Simulation summary

Formula	Symmetry	System	Method	Remark	Result
Y$_3$Fe$_4$Ga$_4$	#217	(001) slab, film 3.6 angstroms in thickness	HSE06 hybrid DFT	-	calculated E$_{gap}$ 0.00 eV
AgHg$_2$InS$_4$	#8	(010) slab, film 8.2 angstroms in thickness	DFT-LDA	-	VBM depth below vacuum 5.74 eV
Hf$_5$N$_4$	#87	(101) slab, film 11.5 angstroms in thickness	DFT-LDA	doubtful: it includes the strain energy of another functional's geometry	γ$_{surf}$ 2.65 J m⁻²
CaPb$_2$O$_2$Cl$_2$	-	atomically thin sheet	DFT (PBEsol)	-	electron affinity χ 3.02 eV
NaTl$_2$AlF$_6$	#225	(110) slab, film 8.8 angstroms in thickness	DFT-LDA	-	electron affinity χ 3.20 eV
ZnCd$_5$S$_5$Se	#3	-	HSE06 hybrid DFT	-	mean Zn–neighbor distance (4 nearest neighbors) 2.376 angstrom; mean Cd–neighbor distance (4 nearest neighbors) 2.567 angstrom
CdHg$_3$Se$_3$Te	#160	substitutional I on the Te site, 1 out of 4	HSE06 hybrid DFT	-	calculated highest occupied to lowest unoccupied eigenvalue gap 0.000 eV
In5Al2N2P5	Imm2	-	HSE06 hybrid DFT	-	calculated largest spacing between adjacent energy levels near the Fermi level 0.550 eV; calculated highest occupied to lowest unoccupied eigenvalue gap 0.550 eV
La$_2$GaAl$_2$Ge	#187	-	optB88-vdW	-	calculated E$_{gap}$ 0.00 eV
Fe$_3$Pd$_5$	#123	-	r2SCAN meta-GGA	-	DOS near E$_F$ (about ±0.2 eV) 0.582 states/eV per atom; spin polarization near E$_F$ -58.92 %; largest local spin magnetic moment μ$_{spin}$ 3.256 μ_B
MnSnSe$_4$	#12	atomically thin sheet, 1 monolayer	PBEsol+SOC	-	net magnetic moment μ 0.48 Bohr magnetons per atom
Hf2Nb2CN3	P4/mmm	neutral N vacancy (next to 4 Hf and 2 Nb), 32-atom cell, from the pure elements	GAM	doubtful: it includes the strain energy of another functional's geometry	formation energy E$_f$ 0.92 eV
Y$_2$RhPd	#123	substitutional Li on the Pd site, 1 out of 8	DFT (PBEsol)	-	DOS near E$_F$ (about ±0.4 eV) 0.587 states/eV per atom
Zr2MoRh	P4/mmm	Nb substituting for Mo, 1 in 8	r2SCAN meta-GGA	-	DOS near E$_F$ (about ±0.4 eV) 0.784 states/eV per atom
La2AuCu	Pmn21	-	r2SCAN meta-GGA	-	cell volume per atom 26.4 A^3/atom
Ti$_3$O$_4$	#69	-	r2SCAN meta-GGA	doubtful: two programs disagree under PBEsol	imaginary part of the refractive index at 589 nm 3.185; imaginary part of the refractive index at 193 nm 0.519